{"formula": "Ag3AsS3", "sg": "R3c", "expt.": "electronic permittivity 6.3 (proustite, along c, 295 K), refractive index 2.89 (proustite, mean of principal indices), size of the birefringence 0.295 (proustite, at 589 nm)", "xc": "HSE06", "ε_∞": 6.80, "index of refraction (n)": 2.61, "linear birefringence": 0.244, "optical reflectivity at photon energies below E_g": 0.198, "electronic polarisability [Å³ per formula unit]": 23.9}
{"formula": "Ag3AuS2", "sg": "R32", "xc": "r2SCAN", "remark": "signs depend on the cell's orientation", "ionic Pockels tensor component r11^ion [pm/V]": -7.69, "ionic Pockels tensor component r41^ion [pm/V]": -1.09}